Calculated properties

| compound | symmetry | case | theory | remark | total spin-up minus spin-down population of the B atoms [electrons] | total spin-up minus spin-down population of the C atoms [electrons] | total spin-up minus spin-down population of the Mg atoms [electrons] | total spin-up minus spin-down population of the N atoms [electrons] |
|---|---|---|---|---|---|---|---|---|
| h-BN | P63/mmc | C on B's site next to Mg on B's site, at the measured lattice, charge -1, spin 1/2, about C1 symmetry | DD-PBE0 on HSE06 geometries | this charge is never the stable one | 0.41 | 0.46 | 0.02 | 0.11 |